Relaxed structures from a DFT study of Re at the Σ5 (210)[001] symmetric tilt grain boundary in fcc Cu

They can include metastable forms and reference structures, such as a clean host or a free molecule. Learned potentials proposed many of the starting structures, and made any amorphous part.

A periodic cell (Cu180Re), relaxed in r2SCAN with the first 30 atoms held:
181
Lattice="10.727 0 0 3.5757 7.9954 0 0 0 24.6857" pbc="T T T"
Cu 2.682 3.903 0
Cu 6.257 3.903 0
Cu 9.833 3.903 0
Cu 4.47 7.901 0
Cu 8.045 7.901 0
Cu 11.621 7.901 0
Cu 4.47 2.358 1.133
Cu 8.045 2.358 1.133
Cu 11.621 2.358 1.133
Cu 6.257 6.355 1.133
Cu 9.833 6.355 1.133
Cu 13.409 6.355 1.133
Cu 2.682 0.771 1.672
Cu 6.257 0.771 1.672
Cu 9.833 0.771 1.672
Cu 4.47 4.769 1.672
Cu 8.045 4.769 1.672
Cu 11.621 4.769 1.672
Cu 2.682 0.771 23.013
Cu 6.257 0.771 23.013
Cu 9.833 0.771 23.013
Cu 4.47 4.769 23.013
Cu 8.045 4.769 23.013
Cu 11.621 4.769 23.013
Cu 4.47 2.358 23.553
Cu 8.045 2.358 23.553
Cu 11.621 2.358 23.553
Cu 6.257 6.355 23.553
Cu 9.833 6.355 23.553
Cu 13.409 6.355 23.553
Cu 2.682 3.198 2.549
Cu 4.466 7.199 2.547
Cu 6.259 3.198 2.551
Cu 9.833 3.197 2.555
Cu 8.045 7.198 2.551
Cu 11.624 7.197 2.55
Cu 0.891 1.552 3.394
Cu 4.47 1.55 3.389
Cu 8.046 1.553 3.396
Cu 2.683 5.553 3.387
Cu 6.255 5.553 3.387
Cu 9.831 5.555 3.377
Cu 4.468 3.963 4.13
Cu 8.041 3.964 4.134
Cu 11.625 3.966 4.131
Cu 6.248 7.961 4.136
Cu 9.842 7.958 4.14
Cu 13.408 7.965 4.145
Cu 2.682 2.36 4.94
Cu 6.254 2.355 4.943
Cu 4.464 6.364 4.941
Cu 8.04 6.362 4.941
Cu 11.629 6.359 4.942
Cu 9.835 2.362 4.958
Cu 4.466 0.738 5.739
Cu 6.244 4.749 5.741
Cu 2.691 4.752 5.748
Cu 9.835 4.759 5.716
Cu 8.051 0.747 5.772
Cu 0.888 0.754 5.77
Cu 4.468 3.145 6.522
Cu 8.028 3.144 6.512
Cu 11.636 3.151 6.515
Cu 6.244 7.143 6.529
Cu 9.838 7.137 6.532
Cu 13.413 7.153 6.544
Cu 2.703 1.532 7.325
Cu 6.236 1.521 7.325
Cu 4.466 5.545 7.338
Cu 8.027 5.537 7.312
Cu 11.639 5.55 7.324
Cu 9.827 1.542 7.372
Cu 9.832 3.96 8.043
Cu 2.705 3.939 8.136
Cu 6.232 3.934 8.127
Cu 8.04 7.911 8.131
Cu 4.47 7.945 8.166
Cu 11.62 7.924 8.175
Cu 4.471 2.34 8.906
Cu 7.987 2.34 8.878
Cu 11.671 2.347 8.879
Cu 6.239 6.344 8.906
Cu 9.825 6.326 8.9
Cu 13.432 6.35 8.921
Cu 2.715 0.692 9.73
Cu 6.216 0.681 9.727
Cu 4.479 4.711 9.75
Cu 7.993 4.742 9.7
Cu 11.659 4.742 9.706
Cu 9.832 0.682 9.807
Re 9.823 3.19 10.425
Cu 2.713 3.141 10.612
Cu 6.23 3.155 10.619
Cu 4.496 7.108 10.641
Cu 8.033 7.135 10.618
Cu 11.601 7.109 10.63
Cu 1.002 1.514 11.178
Cu 4.472 1.548 11.204
Cu 7.924 1.504 11.176
Cu 2.681 5.5 11.199
Cu 6.272 5.54 11.213
Cu 9.813 5.572 11.207
Cu 4.476 3.997 12.342
Cu 8.065 3.968 12.342
Cu 11.578 3.969 12.337
Cu 13.408 7.706 12.328
Cu 9.769 7.947 12.337
Cu 6.312 7.953 12.339
Cu 9.823 2.041 12.486
Cu 1.099 1.541 13.522
Cu 7.824 1.541 13.525
Cu 4.472 1.57 13.483
Cu 2.678 5.529 13.488
Cu 9.821 5.546 13.494
Cu 6.261 5.561 13.485
Cu 4.489 7.15 14.049
Cu 11.592 7.14 14.044
Cu 2.735 3.189 14.093
Cu 6.199 3.2 14.093
Cu 8.043 7.136 14.062
Cu 9.829 3.265 14.366
Cu 9.826 0.764 14.837
Cu 2.75 0.711 14.979
Cu 6.185 0.702 14.986
Cu 4.47 4.763 14.957
Cu 8.004 4.754 14.981
Cu 11.651 4.761 14.975
Cu 4.468 2.376 15.791
Cu 7.997 2.373 15.796
Cu 11.663 2.378 15.792
Cu 9.829 6.343 15.777
Cu 6.247 6.368 15.783
Cu 13.414 6.403 15.754
Cu 4.465 7.971 16.504
Cu 11.62 7.959 16.5
Cu 2.696 3.974 16.551
Cu 6.236 3.961 16.564
Cu 9.832 3.983 16.635
Cu 8.042 7.929 16.571
Cu 9.831 1.565 17.304
Cu 4.461 5.576 17.349
Cu 2.689 1.563 17.357
Cu 6.246 1.556 17.361
Cu 8.03 5.56 17.37
Cu 11.638 5.575 17.355
Cu 9.842 7.159 18.15
Cu 13.41 7.18 18.137
Cu 4.465 3.17 18.169
Cu 8.033 3.166 18.169
Cu 11.633 3.173 18.165
Cu 6.242 7.169 18.159
Cu 0.888 0.774 18.914
Cu 4.468 0.765 18.938
Cu 8.049 0.768 18.912
Cu 2.686 4.774 18.937
Cu 6.246 4.771 18.939
Cu 9.837 4.778 18.957
Cu 2.682 2.376 19.747
Cu 6.254 2.376 19.746
Cu 9.834 2.378 19.725
Cu 4.462 6.382 19.742
Cu 8.042 6.38 19.745
Cu 11.63 6.38 19.743
Cu 8.043 3.98 20.55
Cu 6.252 7.978 20.547
Cu 9.837 7.974 20.541
Cu 13.408 7.979 20.541
Cu 4.468 3.978 20.555
Cu 11.623 3.979 20.552
Cu 0.889 1.562 21.29
Cu 4.47 1.56 21.298
Cu 8.048 1.563 21.288
Cu 2.683 5.561 21.299
Cu 6.254 5.564 21.295
Cu 9.836 5.564 21.3
Cu 2.681 3.203 22.138
Cu 6.258 3.205 22.137
Cu 9.833 3.203 22.13
Cu 4.468 7.204 22.136
Cu 8.045 7.202 22.135
Cu 11.622 7.204 22.137

A slab (Cu179Re), relaxed in r2SCAN with the first 30 atoms held:
180
Lattice="10.727 0 0 3.5757 7.9954 0 0 0 36.25" pbc="T T F"
Cu 2.678 0.809 16.051
Cu 6.254 0.809 16.051
Cu 9.829 0.809 16.051
Cu 4.466 4.806 16.051
Cu 8.042 4.806 16.051
Cu 11.617 4.806 16.051
Cu 4.466 2.399 16.594
Cu 8.042 2.399 16.594
Cu 11.617 2.399 16.594
Cu 6.254 6.396 16.594
Cu 9.829 6.396 16.594
Cu 13.405 6.396 16.594
Cu 2.678 3.949 17.728
Cu 6.254 3.949 17.728
Cu 9.829 3.949 17.728
Cu 4.466 7.947 17.728
Cu 8.042 7.947 17.728
Cu 11.617 7.947 17.728
Cu 4.466 2.401 18.861
Cu 8.042 2.401 18.861
Cu 11.617 2.401 18.861
Cu 6.254 6.399 18.861
Cu 9.829 6.399 18.861
Cu 13.405 6.399 18.861
Cu 2.678 0.811 19.405
Cu 6.254 0.811 19.405
Cu 9.829 0.811 19.405
Cu 4.466 4.809 19.405
Cu 8.042 4.809 19.405
Cu 11.617 4.809 19.405
Cu 0.888 1.622 6.487
Cu 4.463 1.621 6.488
Cu 8.039 1.622 6.49
Cu 2.676 5.619 6.49
Cu 6.251 5.62 6.49
Cu 9.825 5.62 6.49
Cu 2.675 3.203 7.162
Cu 6.25 3.203 7.163
Cu 9.827 3.203 7.162
Cu 4.463 7.202 7.163
Cu 8.038 7.201 7.164
Cu 11.614 7.201 7.163
Cu 2.675 0.788 7.91
Cu 6.25 0.787 7.911
Cu 9.827 0.788 7.911
Cu 4.463 4.786 7.912
Cu 8.038 4.785 7.913
Cu 11.614 4.785 7.912
Cu 4.463 2.421 8.765
Cu 8.039 2.422 8.766
Cu 11.615 2.421 8.765
Cu 6.251 6.42 8.768
Cu 9.827 6.419 8.767
Cu 13.403 6.419 8.766
Cu 0.888 0.017 9.56
Cu 4.463 0.017 9.561
Cu 8.04 0.017 9.558
Cu 2.676 4.015 9.56
Cu 6.251 4.015 9.559
Cu 9.828 4.015 9.559
Cu 2.676 1.605 10.348
Cu 6.252 1.606 10.349
Cu 9.829 1.606 10.349
Cu 4.464 5.604 10.351
Cu 8.04 5.604 10.351
Cu 11.616 5.604 10.351
Cu 4.465 3.205 11.156
Cu 8.041 3.206 11.156
Cu 11.616 3.206 11.156
Cu 6.252 7.203 11.159
Cu 9.829 7.204 11.157
Cu 13.404 7.203 11.157
Cu 0.889 0.811 11.953
Cu 4.464 0.811 11.953
Cu 8.041 0.811 11.95
Cu 2.677 4.809 11.953
Cu 6.253 4.808 11.952
Cu 9.828 4.809 11.951
Cu 2.676 2.416 12.754
Cu 6.253 2.416 12.756
Cu 9.828 2.417 12.756
Cu 4.465 6.414 12.757
Cu 8.04 6.414 12.756
Cu 11.616 6.414 12.758
Cu 2.677 0.017 13.565
Cu 6.253 0.017 13.563
Cu 9.828 0.016 13.564
Cu 4.465 4.014 13.563
Cu 8.04 4.014 13.563
Cu 11.616 4.014 13.564
Cu 0.889 1.601 14.328
Cu 4.465 1.602 14.327
Cu 8.04 1.601 14.326
Cu 2.677 5.598 14.328
Cu 6.253 5.599 14.327
Cu 9.828 5.599 14.326
Cu 2.679 3.24 15.16
Cu 6.254 3.241 15.161
Cu 9.829 3.24 15.162
Cu 4.466 7.238 15.163
Cu 8.042 7.239 15.162
Cu 11.617 7.239 15.164
Cu 2.676 3.243 20.287
Cu 6.254 3.243 20.293
Cu 9.831 3.242 20.293
Cu 4.466 7.24 20.294
Cu 8.042 7.237 20.294
Cu 11.618 7.238 20.294
Cu 0.889 1.601 21.133
Cu 4.466 1.601 21.13
Cu 8.041 1.601 21.131
Cu 2.682 5.599 21.133
Cu 6.25 5.601 21.133
Cu 9.827 5.6 21.133
Cu 2.677 0.018 21.89
Cu 6.253 0.018 21.885
Cu 9.827 0.018 21.886
Cu 4.463 4.013 21.886
Cu 8.04 4.018 21.883
Cu 11.617 4.018 21.887
Cu 2.676 2.416 22.693
Cu 6.253 2.417 22.701
Cu 9.826 2.417 22.698
Cu 4.464 6.414 22.706
Cu 8.039 6.416 22.705
Cu 11.616 6.412 22.699
Cu 0.884 0.808 23.508
Cu 4.466 0.808 23.507
Cu 8.04 0.811 23.508
Cu 2.675 4.804 23.512
Cu 6.251 4.808 23.507
Cu 9.828 4.806 23.506
Cu 4.463 3.211 24.289
Cu 8.041 3.212 24.288
Cu 11.613 3.209 24.29
Cu 6.247 7.205 24.299
Cu 9.837 7.203 24.289
Cu 13.397 7.204 24.291
Cu 2.679 1.61 25.096
Cu 6.252 1.608 25.101
Cu 9.824 1.61 25.103
Cu 4.458 5.6 25.109
Cu 8.041 5.611 25.098
Cu 11.617 5.603 25.109
Cu 0.872 0.005 25.914
Cu 4.479 0.001 25.909
Cu 8.037 0.011 25.905
Cu 2.672 4 25.915
Cu 6.255 4.004 25.898
Cu 9.825 4.007 25.901
Cu 4.473 2.434 26.704
Cu 8.037 2.429 26.694
Cu 11.604 2.425 26.7
Cu 6.246 6.396 26.703
Cu 9.831 6.414 26.702
Cu 13.395 6.419 26.701
Cu 6.259 0.835 27.498
Cu 9.811 0.829 27.5
Cu 4.452 4.827 27.498
Cu 8.046 4.827 27.487
Cu 11.614 4.818 27.499
Re 2.68 0.813 27.564
Cu 6.254 3.213 28.349
Cu 9.822 3.2 28.348
Cu 11.608 7.189 28.336
Cu 2.672 3.213 28.401
Cu 4.435 7.179 28.394
Cu 8.065 7.182 28.387
Cu 0.848 1.625 29.142
Cu 4.504 1.636 29.145
Cu 8.031 1.631 29.102
Cu 2.645 5.617 29.107
Cu 6.266 5.615 29.098
Cu 9.833 5.603 29.103
Cu 6.293 0.032 29.784
Cu 9.774 0.045 29.789
Cu 8.043 4.033 29.776
Cu 11.583 4.035 29.802
Cu 4.484 4.074 29.785
Cu 2.678 0.031 29.873

A slab (Cu179Re), relaxed in r2SCAN with the first 30 atoms held:
180
Lattice="10.727 0 0 3.5757 7.9954 0 0 0 36.25" pbc="T T F"
Cu 2.678 0.809 16.051
Cu 6.254 0.809 16.051
Cu 9.829 0.809 16.051
Cu 4.466 4.806 16.051
Cu 8.042 4.806 16.051
Cu 11.617 4.806 16.051
Cu 4.466 2.399 16.594
Cu 8.042 2.399 16.594
Cu 11.617 2.399 16.594
Cu 6.254 6.396 16.594
Cu 9.829 6.396 16.594
Cu 13.405 6.396 16.594
Cu 2.678 3.949 17.728
Cu 6.254 3.949 17.728
Cu 9.829 3.949 17.728
Cu 4.466 7.947 17.728
Cu 8.042 7.947 17.728
Cu 11.617 7.947 17.728
Cu 4.466 2.401 18.861
Cu 8.042 2.401 18.861
Cu 11.617 2.401 18.861
Cu 6.254 6.399 18.861
Cu 9.829 6.399 18.861
Cu 13.405 6.399 18.861
Cu 2.678 0.811 19.405
Cu 6.254 0.811 19.405
Cu 9.829 0.811 19.405
Cu 4.466 4.809 19.405
Cu 8.042 4.809 19.405
Cu 11.617 4.809 19.405
Cu 0.887 1.622 6.49
Cu 4.463 1.622 6.49
Cu 8.039 1.622 6.49
Cu 2.675 5.619 6.491
Cu 6.251 5.62 6.49
Cu 9.826 5.619 6.49
Cu 2.675 3.203 7.163
Cu 6.251 3.203 7.163
Cu 9.826 3.203 7.164
Cu 4.463 7.201 7.163
Cu 8.039 7.201 7.163
Cu 11.614 7.201 7.163
Cu 2.675 0.788 7.912
Cu 6.251 0.788 7.912
Cu 9.827 0.788 7.912
Cu 4.463 4.785 7.912
Cu 8.039 4.786 7.913
Cu 11.614 4.786 7.913
Cu 4.463 2.422 8.767
Cu 8.039 2.422 8.766
Cu 11.615 2.422 8.766
Cu 6.251 6.42 8.767
Cu 9.827 6.42 8.767
Cu 13.402 6.42 8.767
Cu 0.888 0.017 9.56
Cu 4.464 0.018 9.56
Cu 8.039 0.018 9.56
Cu 2.676 4.015 9.56
Cu 6.251 4.015 9.56
Cu 9.827 4.016 9.56
Cu 9.828 1.607 10.35
Cu 2.677 1.607 10.35
Cu 6.253 1.607 10.35
Cu 4.465 5.605 10.35
Cu 8.04 5.605 10.351
Cu 11.616 5.605 10.351
Cu 4.465 3.207 11.158
Cu 8.041 3.206 11.156
Cu 11.616 3.206 11.156
Cu 6.253 7.204 11.158
Cu 9.829 7.204 11.157
Cu 13.404 7.204 11.158
Cu 0.889 0.812 11.952
Cu 4.465 0.812 11.952
Cu 8.04 0.812 11.952
Cu 2.677 4.81 11.952
Cu 6.253 4.809 11.951
Cu 9.829 4.809 11.953
Cu 2.677 2.418 12.757
Cu 6.253 2.418 12.757
Cu 9.828 2.417 12.756
Cu 4.465 6.415 12.757
Cu 8.041 6.415 12.757
Cu 11.616 6.415 12.758
Cu 2.677 0.018 13.564
Cu 6.252 0.017 13.564
Cu 9.828 0.018 13.564
Cu 4.465 4.016 13.564
Cu 8.04 4.015 13.563
Cu 11.616 4.015 13.563
Cu 0.889 1.602 14.326
Cu 4.465 1.602 14.326
Cu 8.04 1.602 14.327
Cu 2.677 5.599 14.327
Cu 6.253 5.6 14.326
Cu 9.828 5.599 14.327
Cu 2.678 3.241 15.163
Cu 6.254 3.242 15.163
Cu 9.829 3.241 15.162
Cu 4.466 7.239 15.163
Cu 8.042 7.238 15.163
Cu 11.617 7.239 15.164
Cu 2.678 3.241 20.292
Cu 6.255 3.241 20.294
Cu 9.829 3.24 20.293
Cu 4.464 7.237 20.293
Cu 8.042 7.239 20.295
Cu 11.618 7.237 20.294
Cu 0.889 1.599 21.133
Cu 4.466 1.601 21.131
Cu 8.04 1.601 21.132
Cu 2.678 5.6 21.132
Cu 6.255 5.599 21.132
Cu 9.826 5.599 21.13
Cu 2.674 0.017 21.884
Cu 6.257 0.015 21.888
Cu 9.826 0.017 21.889
Cu 4.464 4.015 21.885
Cu 8.04 4.015 21.89
Cu 11.616 4.016 21.883
Cu 2.675 2.418 22.699
Cu 6.252 2.415 22.703
Cu 9.829 2.42 22.703
Cu 4.463 6.415 22.702
Cu 8.042 6.416 22.705
Cu 11.614 6.412 22.703
Cu 0.886 0.81 23.51
Cu 4.464 0.808 23.498
Cu 8.041 0.81 23.511
Cu 2.676 4.809 23.509
Cu 6.25 4.808 23.506
Cu 9.828 4.806 23.509
Cu 4.464 3.212 24.292
Cu 8.037 3.211 24.296
Cu 11.617 3.212 24.294
Cu 6.252 7.207 24.29
Cu 9.828 7.206 24.299
Cu 13.402 7.208 24.296
Cu 2.686 1.606 25.093
Cu 6.244 1.606 25.1
Cu 9.823 1.607 25.1
Cu 4.465 5.608 25.105
Cu 8.04 5.606 25.102
Cu 11.611 5.609 25.105
Cu 0.892 0.011 25.903
Cu 4.465 0.007 25.902
Cu 8.031 0.002 25.912
Cu 2.678 4.005 25.902
Cu 6.247 4.007 25.907
Cu 9.828 4.003 25.918
Cu 4.46 2.425 26.698
Cu 8.019 2.413 26.696
Cu 11.634 2.414 26.693
Cu 6.251 6.421 26.687
Cu 9.824 6.42 26.712
Cu 13.405 6.415 26.688
Cu 2.681 0.821 27.493
Cu 6.24 0.824 27.5
Cu 9.827 0.797 27.48
Cu 4.462 4.838 27.496
Cu 8.029 4.838 27.5
Cu 11.626 4.844 27.504
Cu 2.684 3.218 28.348
Cu 8.039 7.205 28.34
Cu 6.237 3.21 28.353
Re 9.827 3.19 28.39
Cu 4.471 7.203 28.355
Cu 11.604 7.202 28.367
Cu 0.938 1.619 29.115
Cu 4.45 1.629 29.094
Cu 7.998 1.607 29.117
Cu 6.252 5.63 29.088
Cu 9.822 5.626 29.147
Cu 2.678 5.652 29.098
Cu 2.702 0.023 29.797
Cu 6.217 0.046 29.807
Cu 9.832 0.096 29.774
Cu 8.009 4.024 29.846
Cu 11.643 4.036 29.845
Cu 4.461 4.059 29.78

A slab (Cu179Re, net moment 3.3 μB), relaxed in r2SCAN with the first 30 atoms held:
180
Lattice="10.727 0 0 3.5757 7.9954 0 0 0 36.25" pbc="T T F"
Cu 2.678 0.809 16.051
Cu 6.254 0.809 16.051
Cu 9.829 0.809 16.051
Cu 4.466 4.806 16.051
Cu 8.042 4.806 16.051
Cu 11.617 4.806 16.051
Cu 4.466 2.399 16.594
Cu 8.042 2.399 16.594
Cu 11.617 2.399 16.594
Cu 6.254 6.396 16.594
Cu 9.829 6.396 16.594
Cu 13.405 6.396 16.594
Cu 2.678 3.949 17.728
Cu 6.254 3.949 17.728
Cu 9.829 3.949 17.728
Cu 4.466 7.947 17.728
Cu 8.042 7.947 17.728
Cu 11.617 7.947 17.728
Cu 4.466 2.401 18.861
Cu 8.042 2.401 18.861
Cu 11.617 2.401 18.861
Cu 6.254 6.399 18.861
Cu 9.829 6.399 18.861
Cu 13.405 6.399 18.861
Cu 2.678 0.811 19.405
Cu 6.254 0.811 19.405
Cu 9.829 0.811 19.405
Cu 4.466 4.809 19.405
Cu 8.042 4.809 19.405
Cu 11.617 4.809 19.405
Cu 0.888 1.621 6.488
Cu 4.463 1.621 6.488
Cu 8.039 1.621 6.489
Cu 2.676 5.619 6.489
Cu 6.251 5.619 6.489
Cu 9.826 5.619 6.489
Cu 2.675 3.203 7.162
Cu 6.251 3.203 7.162
Cu 9.827 3.203 7.162
Cu 4.463 7.201 7.162
Cu 8.039 7.201 7.162
Cu 11.614 7.201 7.163
Cu 2.675 0.787 7.91
Cu 6.251 0.787 7.911
Cu 9.827 0.787 7.911
Cu 4.463 4.785 7.911
Cu 8.039 4.785 7.911
Cu 11.615 4.785 7.912
Cu 4.463 2.421 8.766
Cu 8.039 2.421 8.766
Cu 11.615 2.421 8.766
Cu 6.251 6.419 8.766
Cu 9.827 6.419 8.766
Cu 13.403 6.419 8.766
Cu 0.888 0.017 9.559
Cu 4.464 0.017 9.559
Cu 8.04 0.017 9.559
Cu 2.676 4.015 9.559
Cu 6.251 4.015 9.559
Cu 9.828 4.015 9.559
Cu 2.677 1.606 10.349
Cu 6.252 1.606 10.35
Cu 9.828 1.606 10.349
Cu 4.465 5.604 10.35
Cu 8.04 5.604 10.35
Cu 11.616 5.604 10.35
Cu 4.465 3.206 11.157
Cu 8.041 3.206 11.157
Cu 11.617 3.206 11.157
Cu 6.253 7.203 11.158
Cu 9.829 7.203 11.157
Cu 13.405 7.203 11.157
Cu 0.89 0.811 11.952
Cu 4.465 0.811 11.952
Cu 8.041 0.811 11.951
Cu 2.677 4.809 11.952
Cu 6.253 4.809 11.952
Cu 9.829 4.809 11.951
Cu 2.677 2.416 12.755
Cu 6.253 2.417 12.756
Cu 9.828 2.417 12.755
Cu 4.465 6.414 12.756
Cu 8.04 6.414 12.756
Cu 11.616 6.415 12.757
Cu 2.677 0.017 13.565
Cu 6.253 0.017 13.564
Cu 9.828 0.017 13.564
Cu 4.465 4.015 13.564
Cu 8.041 4.015 13.563
Cu 11.616 4.015 13.563
Cu 0.89 1.601 14.327
Cu 4.465 1.602 14.327
Cu 8.041 1.602 14.326
Cu 2.677 5.599 14.327
Cu 6.253 5.599 14.327
Cu 9.828 5.599 14.326
Cu 2.678 3.241 15.161
Cu 6.254 3.241 15.162
Cu 9.83 3.24 15.161
Cu 4.466 7.238 15.162
Cu 8.042 7.239 15.162
Cu 11.617 7.238 15.163
Cu 2.678 3.242 20.289
Cu 6.253 3.24 20.292
Cu 9.829 3.24 20.293
Cu 4.466 7.237 20.293
Cu 8.041 7.238 20.293
Cu 11.618 7.238 20.294
Cu 0.89 1.599 21.133
Cu 4.466 1.601 21.134
Cu 8.041 1.601 21.132
Cu 2.677 5.598 21.132
Cu 6.253 5.599 21.133
Cu 9.83 5.599 21.132
Cu 2.676 0.017 21.887
Cu 6.253 0.017 21.885
Cu 9.829 0.016 21.886
Cu 4.465 4.014 21.886
Cu 8.04 4.015 21.884
Cu 11.616 4.014 21.885
Cu 2.676 2.417 22.695
Cu 6.252 2.417 22.702
Cu 9.827 2.416 22.701
Cu 4.463 6.413 22.703
Cu 8.039 6.412 22.701
Cu 11.616 6.412 22.704
Cu 0.886 0.807 23.51
Cu 4.465 0.807 23.507
Cu 8.04 0.807 23.506
Cu 2.678 4.802 23.508
Cu 6.25 4.807 23.509
Cu 9.826 4.804 23.506
Cu 4.464 3.207 24.294
Cu 8.039 3.21 24.291
Cu 11.615 3.207 24.293
Cu 6.251 7.205 24.294
Cu 9.828 7.205 24.29
Cu 13.403 7.202 24.292
Cu 2.676 1.608 25.091
Cu 6.254 1.606 25.101
Cu 9.823 1.607 25.1
Cu 4.462 5.601 25.107
Cu 8.039 5.605 25.103
Cu 11.615 5.597 25.101
Cu 0.879 0.001 25.905
Cu 4.469 0.004 25.905
Cu 2.674 3.994 25.914
Cu 6.252 4.004 25.906
Cu 9.825 4.001 25.904
Cu 11.616 7.995 25.9
Cu 4.47 2.417 26.698
Cu 8.038 2.418 26.694
Cu 11.606 2.414 26.696
Cu 6.246 6.413 26.696
Cu 9.837 6.41 26.689
Cu 13.393 6.404 26.693
Cu 2.673 0.827 27.466
Cu 6.266 0.816 27.488
Cu 9.81 0.813 27.488
Cu 4.461 4.813 27.496
Cu 8.037 4.83 27.489
Cu 11.615 4.812 27.496
Cu 6.266 3.198 28.335
Cu 9.809 3.193 28.335
Cu 4.442 7.175 28.342
Cu 8.056 7.186 28.34
Cu 2.674 3.169 28.368
Cu 11.614 7.184 28.357
Cu 0.847 1.61 29.103
Cu 4.498 1.618 29.108
Cu 8.039 1.606 29.098
Cu 2.665 5.588 29.093
Cu 6.253 5.621 29.132
Cu 9.833 5.602 29.09
Cu 6.247 0.025 29.785
Cu 9.829 0.015 29.786
Cu 4.48 4.019 29.774
Cu 8.037 4.029 29.774
Cu 11.596 4.008 29.774
Re 2.672 0.066 29.887
